Formula	Space group	Case	Theory	Remark	Result
FeIrO4	#109	temperature: 300, mass of: Ir, mass: 55.9	Boltzmann equation in r2SCAN+U, with Ir's mass set to 55.9	without scattering by electrons or spins	κ_ph along b (300 K, Peierls–Boltzmann equation, r²SCAN+U, mass substitution on one element) 15.67 W/m-K; κ_ph ∥ c (300 K, phonon BTE, r2SCAN+U, mass of one atomic species changed) 16.22 W/m-K
KGdCuO3	C2/m	temperature: 300, mass of: K, mass: 132.9	Boltzmann equation in r2SCAN+U, with K's mass set to 132.9	without scattering by spins	κ_ph along b (300 K, Peierls–Boltzmann equation, r²SCAN+U, mass substitution on one element) 6.55 W/m-K; κ_ph ∥ c (300 K, phonon BTE, r2SCAN+U, mass of one atomic species changed) 2.43 W/m-K
Ni2Mn3O8	#12	temperature: 300, mass of: Mn, mass: 72.6	Boltzmann equation in r2SCAN+U, with Mn's mass set to 72.6	without scattering by spins	κ_ph along b (300 K, Peierls–Boltzmann equation, r²SCAN+U, mass substitution on one element) 33.46 W/m-K; κ_ph ∥ c (300 K, phonon BTE, r2SCAN+U, mass of one atomic species changed) 33.37 W/m-K
rhombohedral BFO	#161	temperature: 300, mass of: Bi, mass: 45.0	Boltzmann equation in r2SCAN+U, with Bi's mass set to 45	without scattering by spins	κ_ph along b (300 K, Peierls–Boltzmann equation, r²SCAN+U, mass substitution on one element) 4.31 W/m-K; κ_ph ∥ c (300 K, phonon BTE, r2SCAN+U, mass of one atomic species changed) 4.59 W/m-K
MgMo2O4	#227	temperature: 300, grain: 50, mass of: Mo, mass: 27.0	Boltzmann equation in r2SCAN+U, with Mo's mass set to 27	without scattering by spins	κ_ph along b (300 K, Peierls–Boltzmann equation, r²SCAN+U, mass substitution on one element) 40.10 W/m-K; κ_ph ∥ c (300 K, phonon BTE, r2SCAN+U, mass of one atomic species changed) 40.10 W/m-K; directionally averaged κ_L (300 K, 50 nm grains, r²SCAN+U phonon BTE, one element's mass modified) 16.06 W/m-K
CrUO4 (chromium uranate)	#60	temperature: 300, mass of: Cr, mass: 238.0	Boltzmann equation in r2SCAN+U, with Cr's mass set to 238	without scattering by spins	κ_ph along b (300 K, Peierls–Boltzmann equation, r²SCAN+U, mass substitution on one element) 9.47 W/m-K; κ_ph ∥ c (300 K, phonon BTE, r2SCAN+U, mass of one atomic species changed) 13.44 W/m-K
MgMnP2O7	C2	temperature: 300, mass of: Mg, mass: 300.0	Boltzmann equation in r2SCAN+U, with Mg's mass set to 300	without scattering by spins	κ_ph along b (300 K, Peierls–Boltzmann equation, r²SCAN+U, mass substitution on one element) 1.20 W/m-K; κ_ph ∥ c (300 K, phonon BTE, r2SCAN+U, mass of one atomic species changed) 1.68 W/m-K
inverse trirutile Cr2WO6	#136	temperature: 300, mass of: W, mass: 52.0	Boltzmann equation in r2SCAN+U, with W's mass set to 52	without scattering by spins	κ_ph along b (300 K, Peierls–Boltzmann equation, r²SCAN+U, mass substitution on one element) 33.50 W/m-K; κ_ph ∥ c (300 K, phonon BTE, r2SCAN+U, mass of one atomic species changed) 39.31 W/m-K